DFT results

Formula & Symmetry & System & Theory & Cell volume per atom [Å3/atom] \\
\hline
ordered PbS$_{0.75}$Se$_{0.25}$ & R$\bar{3}$m, #166 & [0001] axis strained uniaxially by -0.8% & GGA-PBEsol & 26.2 \\
Ga$_{5}$Sb$_{3}$Bi$_{2}$ & R3m, #160 & - & GGA-PBE & 31.4 \\
Mn$_{2}$NiCuSb$_{2}$ & R3m, #160 & - & PET-OMat-S (machine-learned potential) & 18.1 \\
GeSi4 & R3m & -1.5% biaxial strain in the (0001) plane & GFN1-xTB (tight binding) & 21.9 \\